Computed values

crystal	method	remark	result
P4mm BaTiO3(110) on Cc BiScO3(010)	r²SCAN+rVV10 with HSE06 band edges	-	valence band offset of BaTiO3 with respect to BiScO3 -0.238 eV; conduction band offset of BaTiO3 with respect to BiScO3 -0.540 eV
zinc telluride/indium phosphide heterojunction on a (110) InAs0.3125P0.6875 substrate	HSE06 + SOC	this method failed a lab check: barrier for electrons	conduction band offset of InP with respect to ZnTe -1.22 eV